We ran r²SCAN+U on the iron molybdenum oxide FeMoO4 (#13) and found that its density is 5.37 g/cm³. Experimentally, FeMoO4 (β (MnMoO4 type, monoclinic), C2/m) has a density of 4.368 g/cm³ (X-ray density). When PdS2O7 (Cmcm) is calculated with r²SCAN+rVV10, the net moment is 0.00 μB per atom.